Simulation summary

the monoclinic Sn₃SiO₅ (001) surface in Cc was studied in r²SCAN (remark: perhaps lowered by a distortion), where its E_surf equals 0.38 J m⁻².
Within r2SCAN+U, the rhombohedral iron(III) fluoride (112̄0) surface is found to have an E_surf of 0.77 J m⁻².